{"compound": "Mg3Y2CuAu", "space_group": "P1", "method": "optB88-vdW", "density of states within about 0.4 eV of the Fermi level [states/eV per atom]": 0.614}
{"compound": "BaPt4O8", "space_group": "R-3m", "method": "AM05", "remark": "doubtful: a missing or small moment may come from starting with too little spin, or none", "density of states within about 0.4 eV of the Fermi level [states/eV per atom]": 0.671}
{"compound": "orthorhombic ordered Ti2IrSi1.5Ge0.5", "space_group": "Amm2", "method": "HSE06", "density of states within about 0.4 eV of the Fermi level [states/eV per atom]": 0.314}
{"compound": "trigonal Mn4WV", "space_group": "P-3m1", "method": "r²SCAN", "density of states within about 0.4 eV of the Fermi level [states/eV per atom]": 1.313, "shear modulus (Hill average) [GPa]": 95.31, "Young's modulus (Hill average) [GPa]": 258.3, "elastic constant C11 [GPa]": 437.1, "elastic constant C12 [GPa]": 243.7, "elastic constant C13 [GPa]": 211.8}
{"compound": "copper aluminate spinel", "system": "-0.5% strain applied along the [111] axis", "method": "r²SCAN", "remark": "doubtful: the cells may be in different spin or electronic states, so their differences needn't come from the stated change", "density of states within about 0.4 eV of the Fermi level [states/eV per atom]": 0.356, "spin polarisation near the Fermi level [%]": -92.92, "largest spin moment on one atom [μB]": 0.696}
{"compound": "FeMoO4", "space_group": "Cmcm", "system": "on the lattice of CuMoO4", "method": "r²SCAN", "density of states within about 0.4 eV of the Fermi level [states/eV per atom]": 0.286, "spin polarisation near the Fermi level [%]": -98.82, "largest spin moment on one atom [μB]": 3.631}
{"compound": "Y2FeCoGe4", "space_group": "C2", "system": "+0.75% biaxial strain in the (001) plane", "method": "r²SCAN", "density of states within about 0.4 eV of the Fermi level [states/eV per atom]": 0.678, "energy relative to the unstrained cell [meV/atom]": 0.890, "mean in-plane stress, positive in tension [GPa]": 1.094}
{"compound": "Nb2Mn3Au", "space_group": "P63/mmc", "method": "r²SCAN", "density of states within about 0.4 eV of the Fermi level [states/eV per atom]": 0.875, "shear modulus (Hill average) [GPa]": 98.44, "Young's modulus (Hill average) [GPa]": 260.1, "elastic constant C11 [GPa]": 393.5, "elastic constant C12 [GPa]": 163.2, "elastic constant C13 [GPa]": 176.3}